Calculated properties

When the (100) surface of Cs4TeHI in I4mm (5.6 Å film) is calculated with PET-OMat-S (machine-learned potential), the E_surf is 0.09 J m⁻².
We ran HSE06 on K3InBr4 in I4/mmm and found that its B0 is 15 GPa.